Computed values

Task: estimate the PBEsol on HSE06 geometries result for lanthanum at the hafnium position (La(Hf)) in baddeleyite-type HfO2 (charge +1, spin 1, about C1 symmetry, nucleus: Hf with 7 O at 2.04 to 2.18 Å, 2.04 Å from the atom with the most spin) (remark: a lower, rearranged state exists; the isotropic part lacks core polarization).
Answer: ¹⁷⁷Hf Fermi contact hyperfine interaction -9.45 MHz and axial part (A∥ − A_iso)/2 of the ¹⁷⁷Hf hyperfine tensor 0.20 MHz